First-principles data

r²SCAN run on L12 CuNi3 finished: ρ = 9.30 g/cc, decomposition energy ΔEd (compound minus competing phases) = 54 meV/atom, cohesive energy per atom = 4.41 eV/atom, total DOS at the Fermi energy = 0.83 per eV per atom
r²SCAN run on GaAlN2 (Pmc21) finished: ρ = 4.76 g/cc, cohesive energy per atom = 5.14 eV/atom
r²SCAN run on clinoenstatite-type MgGeO3 finished: ρ = 4.43 g/cc, decomposition energy ΔEd (compound minus competing phases) = -8 meV/atom, cohesive energy per atom = 5.17 eV/atom; vs experiment: MgGeO3 (ilmenite, R-3): density 4.97 g/cm³
r2SCAN+rVV10 run on LiNa2P (P6_3/mmc) finished: ρ = 1.76 g/cc, decomposition energy ΔEd (compound minus competing phases) = -3 meV/atom, cohesive energy per atom = 2.43 eV/atom
r2SCAN+rVV10 run on KRbS (Pnma) finished: ρ = 2.74 g/cc, decomposition energy ΔEd (compound minus competing phases) = -22 meV/atom, cohesive energy per atom = 2.88 eV/atom
r²SCAN run on In3NbTi4 (Cmmm) finished: ρ = 7.08 g/cc, decomposition energy ΔEd (compound minus competing phases) = 12 meV/atom, cohesive energy per atom = 4.27 eV/atom, total DOS at the Fermi energy = 0.37 per eV per atom
r²SCAN run on ZnMn2N (Cmcm), spin-unpolarized finished: ρ = 7.89 g/cc, cohesive energy per atom = 3.01 eV/atom, total DOS at the Fermi energy = 1.229 per eV per atom
r²SCAN run on Al4TiO8 (C2/m) finished: ρ = 3.57 g/cc, decomposition energy ΔEd (compound minus competing phases) = 21 meV/atom, cohesive energy per atom = 6.50 eV/atom